Calculated properties

At the r2SCAN with the gap of HSE06, with independent particles level, trigonal GaSiO$_3$ (space group P-31m) shows a maximum principal index of refraction at λ = 532 nm of 1.85.